Simulation summary

Y- and W-codoped o-HfO2 (Pca2₁), Y at 12.5% and W at 6.25% of the cation sublattice, zero stress, single Hf26Y4W2O64 SQS, lowest-energy unconstrained switching path found, 32 f.u. reversed by DFT-r2SCAN (remark: not checked against measurements; the saddle is unconfirmed; its saddle is one of uniform reversal) => ferroelectric switching barrier 22.5 meV per formula unit
Mg and Si co-doped wurtzite AlN (8.33% and 8.33% of cation sites, respectively), (0001) thin film, -2% epitaxial strain, one Al40Mg4Si4N48 SQS supercell, lowest unconstrained path found for ferroelectric switching of 48 f.u. by DFT-PBEsol (remark: not checked against measurements) => ferroelectric switching barrier 88.3 meV per formula unit
Sc- and W-codoped o-HfO2 (Pca2₁), Sc at 12.5% and W at 6.25% of the cation sublattice, stress-free, one Hf26Sc4W2O64 SQS, homogeneous ferroelectric reversal along the tetragonal-mediated path by HSE06 on r²SCAN+rVV10 geometries (remark: not checked against measurements; the tetragonal structure is distorted) => ferroelectric switching barrier 39.5 meV per formula unit
wurtzite ZnO containing 8.33 at.% beryllium relative to total cations, (0001) thin film, -3% epitaxial strain, one Zn44Be4O48 SQS supercell, lowest unconstrained path found for ferroelectric switching of 48 f.u. by r²SCAN+rVV10 (remark: not checked against measurements) => ferroelectric switching barrier 76.7 meV per formula unit
Zn and W co-doped wurtzite GaN (12.5% and 4.17% of cation sites, respectively), zero stress, single Ga40Zn6W2N48 SQS, lowest-energy unconstrained switching path found, 48 f.u. reversed by HSE06 on r²SCAN+rVV10 geometries (remark: not checked against measurements) => ferroelectric switching barrier 95.5 meV per formula unit
vacancy-compensated Mg-doped Pca2₁ Hf0.5Zr0.5O2, Mg on 6.25% of cation sites and vacancies on 3.12% of O sites, (001) epitaxial film, biaxial strain of 0%, alloy modelled by one Hf15Zr15Mg2O62 SQS, spatially uniform switching via a tetragonal structure by DFT-r2SCAN (remark: not checked against measurements; the tetragonal structure is distorted) => ferroelectric switching barrier 38.1 meV per formula unit, E_reversed − E_initial (dopants fixed in place) 6.0 meV per formula unit, Ps along c (ΔP/2) 44.4 μC/cm²
Ba- and Mo-codoped o-ZrO2 (Pca2₁), Ba at 3.12% and Mo at 3.12% of the cation sublattice, σ = 0, Zr30BaMoO64 SQS (one configuration), homogeneous P reversal through Pbcm, O anions traversing the metal planes by DFT (LDA) (remark: not checked against measurements) => ferroelectric switching barrier 115.5 meV per formula unit, E_reversed − E_initial (dopants fixed in place) 0.0 meV per formula unit, Ps along c (ΔP/2) 65.9 μC/cm²
polar orthorhombic (Pca21) Hf0.5Zr0.5O2 with La on 6.25% of the cation sites and Ta on 6.25% of the cation sites, (001) film at 0% biaxial strain, one quasi-random Hf14Zr14La2Ta2O64 cell, uniform polarization reversal with the polar and spacer layers swapping roles by DFT-PBEsol (remark: not checked against measurements) => ferroelectric switching barrier 40.8 meV per formula unit, E_reversed − E_initial (dopants fixed in place) -4.2 meV per formula unit, Ps along c (ΔP/2) 51.8 μC/cm²
polar orthorhombic (Pca21) ZrO2 with La on 6.25% of the cation sites and compensating vacancies on 1.56% of the O sites, (001) film at 0% biaxial strain, one quasi-random Zr30La2O63 cell, uniform polarization reversal through the tetragonal structure by HSE06 on r²SCAN+rVV10 geometries (remark: not checked against measurements) => ferroelectric switching barrier 41.2 meV per formula unit
Ca and Nb co-doped wurtzite GaN (25% and 12.5% of cation sites, respectively), zero stress, single Ga30Ca12Nb6N48 SQS, lowest-energy unconstrained switching path found, 48 f.u. reversed by DFT-PBEsol (remark: not checked against measurements) => ferroelectric switching barrier 49.9 meV per formula unit
Ce-doped polar orthorhombic HfO2 (Pca2₁) with Ce on 6.25% of cation sites, uniform switching with polar-spacer interchange, (001) film, ε_biax = +3%, one quasirandom Hf30Ce2O64 cell by r²SCAN+rVV10 (remark: not checked against measurements; the path passes a structure below both polar states) => ferroelectric switching barrier 7.2 meV per formula unit
vacancy-compensated Al-doped Pca2₁ Hf0.5Zr0.5O2, Al on 6.25% of cation sites and vacancies on 1.56% of O sites, (001) thin film, +1% epitaxial strain, one Hf15Zr15Al2O63 SQS supercell, lowest unconstrained path found for ferroelectric switching of 32 f.u. by DFT-PBEsol (remark: not checked against measurements; the path passes a structure below both polar states) => ferroelectric switching barrier 13.7 meV per formula unit
La- and V-codoped o-ZrO2 (Pca2₁), La at 9.38% and V at 9.38% of the cation sublattice, zero stress, single Zr26La3V3O64 SQS, lowest-energy unconstrained switching path found, 32 f.u. reversed by DFT-r2SCAN (remark: not checked against measurements; the polar phase is strongly distorted) => ferroelectric switching barrier 22.3 meV per formula unit
Ca- and Mo-codoped o-HfO2 (Pca2₁), Ca at 3.12% and Mo at 3.12% of the cation sublattice, σ = 0, Hf30CaMoO64 SQS (one configuration), homogeneous P reversal through Pbcm, O anions traversing the metal planes by DFT-PBEsol (remark: not checked against measurements) => ferroelectric switching barrier 159.0 meV per formula unit, E_reversed − E_initial (dopants fixed in place) 0.7 meV per formula unit, Ps along c (ΔP/2) 68.3 μC/cm²
wurtzite ZnS containing 16.7 at.% calcium relative to total cations, σ = 0, Zn40Ca8S48 SQS (one configuration), homogeneous P reversal, wurtzite → h-BN-like → inverted wurtzite by DFT-PBEsol (remark: not checked against measurements) => ferroelectric switching barrier 230.0 meV per formula unit, E_reversed − E_initial (dopants fixed in place) 1.0 meV per formula unit, Ps along c (ΔP/2) 57.6 μC/cm²
La- and V-codoped o-HfO2 (Pca2₁), La at 9.38% and V at 9.38% of the cation sublattice, all stresses relaxed to zero, one SQS model Hf26La3V3O64, homogeneous (not domain-wall) switching with polar and spacer layers swapped by DFT-PBEsol (remark: not checked against measurements; the polar phase is strongly distorted) => ferroelectric switching barrier 44.0 meV per formula unit, E_reversed − E_initial (dopants fixed in place) 12.7 meV per formula unit, Ps along c (ΔP/2) 42.3 μC/cm²
vacancy-compensated Gd-doped Pca2₁ Hf0.5Zr0.5O2, Gd on 12.5% of cation sites and vacancies on 3.12% of O sites, biaxially strained (+2%) (001) film, single Hf14Zr14Gd4O62 SQS, coherent polarization reversal, O-crossing path through Pbcm (cation planes traversed) by DFT-PBEsol (remark: not checked against measurements) => ferroelectric switching barrier 166.2 meV per formula unit, E_reversed − E_initial (dopants fixed in place) 24.7 meV per formula unit, Ps along c (ΔP/2) 69.4 μC/cm²
Mg and Si co-doped wurtzite Al0.75Sc0.25N (8.33% and 8.33% of cation sites, respectively), zero stress, single Al28Sc12Si4Mg4N48 SQS, lowest-energy unconstrained switching path found, 48 f.u. reversed by DFT-PBEsol (remark: not checked against measurements) => ferroelectric switching barrier 61.4 meV per formula unit
wurtzite GaN with Cr on 4.17% of the cation sites, stress-free, one quasi-random Ga46Cr2N48 cell, lowest unconstrained path found for polarization reversal in 48 formula units by HSE06 on r²SCAN+rVV10 geometries (remark: not checked against measurements) => ferroelectric switching barrier 102.4 meV per formula unit
Zn and Hf co-doped wurtzite AlN (8.33% and 8.33% of cation sites, respectively), (0001) film, 0% biaxial strain, Al40Zn4Hf4N48 SQS cell, homogeneous polarization switching via the h-BN-like structure by DFT-PBEsol (remark: not checked against measurements) => ferroelectric switching barrier 323.3 meV per formula unit, E_reversed − E_initial (dopants fixed in place) 1.7 meV per formula unit, Ps along c (ΔP/2) 124.5 μC/cm²
vacancy-compensated Ga-doped Pca2₁ Hf0.5Zr0.5O2, Ga on 12.5% of cation sites and vacancies on 3.12% of O sites, uniform switching with polar-spacer interchange, (001) film, ε_biax = -2%, one quasirandom Hf14Zr14Ga4O62 cell by HSE06 on r²SCAN+rVV10 geometries (remark: not checked against measurements) => ferroelectric switching barrier 51.8 meV per formula unit
polar orthorhombic (Pca21) HfO2 with Sc on 6.25% of the cation sites and compensating vacancies on 1.56% of the O sites, (001) film at +2% biaxial strain, one quasi-random Hf30Sc2O63 cell, uniform polarization reversal with oxygen crossing the cation planes, through Pbcm by HSE06 on r²SCAN+rVV10 geometries (remark: not checked against measurements) => ferroelectric switching barrier 201.7 meV per formula unit
Pca21 ZrO2 with N replacing 3.12% of the anions and Cl replacing 3.12% of the anions, stress-free Zr32O60N2Cl2 supercell, lowest-barrier unconstrained polarization reversal pathway found in 32 f.u. by DFT-r2SCAN (remark: not checked against measurements) => ferroelectric switching barrier 48.2 meV per formula unit
La- and P-codoped o-HfO2 (Pca2₁), La at 3.12% and P at 3.12% of the cation sublattice, zero stress, single Hf30LaPO64 SQS, lowest-energy unconstrained switching path found, 32 f.u. reversed by DFT-r2SCAN (remark: not checked against measurements) => ferroelectric switching barrier 29.1 meV per formula unit